First-principles data

The etch step (*Si)3SiBr + Br(g) → (*Si)2SiBr2 + *Si• (Br• breaking the Si-Si back bond) on (111) surface of silicon with one Br atop every top-layer Si atom (lateral cell area of 1.15 nm²) was studied in RPBE//r2SCAN+rVV10 (remark: r2SCAN+rVV10 missed its lab check on barriers; a higher saddle may lie on the way; a lower path may exist; its electronic state is in doubt; semilocal DFT tends to lower or remove radicals' barriers; the saddle covers only part of the step), where its activation barrier relative to the adsorbed state equals 2.60 eV. Within r2SCAN+rVV10, the reaction OH* + PhSH → SPh* + H2O (PhSH = benzenethiol) on amorphous SiO2 with 4.1 OH per nm² (1.45 nm² cell) (remark: this method missed its lab check on barriers; one patch of a glass that a learned potential made; the slab has a lower form) is found to have an activation energy from the adsorbed state of 1.83 eV and a saddle-point energy relative to the isolated reactants of 0.89 eV.